DFT results

Formula; Space group; System; Theory; Result
Cd2OSe; I-42d, #122; copper replacing cadmium (Cu_Cd), 1 in 16; DFT-PBEsol; "total spin moment m_s of the cell 1.074 μB; maximum atom-resolved spin moment 0.385 μB"
ordered Sr0.5Ca0.5Y2S4; R3m, #160; neutral strontium on the yttrium site (Sr_Y) (6-fold site), 28-atom cell; DD-PBE0; "calculated HOMO-LUMO gap 0.000 eV; total spin moment m_s of the cell 1 μB; maximum atom-resolved spin moment 0.140 μB"